Simulation summary

At the optB86b-vdW level, a Cd_Ti center in rock-salt titanium(IV) carbide (1 in 16) shows a density of states within about 0.4 eV of the Fermi level of 0.234 states/eV per atom.

According to r²SCAN+D3(BJ)-ATM, the (110) surface plane of Mg2ZnN2 (I4/mmm) (11.1 Å film) has an ionization energy of 4.47 eV.

At the r²SCAN+SOC level, an Y_Ca center in Ca2RuIr3Si4 (P-4m2) (1 in 8) shows a density of states within about 0.4 eV of the Fermi level of 0.432 states/eV per atom.

According to vdW-DF3-opt2, a Zn_Al center in C11b Cr2Al (1 in 9) has a substitution energy of 0.84 eV.

At the r2SCAN level, a neutral Sb vacancy (next to 3 Cu) in Sr2NiCuSb2 (P-6m2) (24-atom cell) shows a mean outward shift of the defect site's first shell of neighbours of 0.100 Å and a largest shift of a host atom of 0.100 Å.

According to PBEsol, the (101) surface of CaCu4Zn4 (I4/m) (15.1 Å film) has a work function of 4.24 eV.

According to PBEsol, the (100) surface of FePdP (P4/nmm) (5.4 Å film) has a work function of 4.87 eV.

At the HSE12 level, Ag5Cu4 (I4mm) shows a density of states within about 0.4 eV of the Fermi level of 0.221 states/eV per atom.